DFT results

When a substitutional copper impurity at the rhodium site in PtRh₂Mg [P4/mmm, tetragonal] (substitution level 1/16) is calculated with hybrid DFT (HSE06), the substitution energy is 0.35 eV.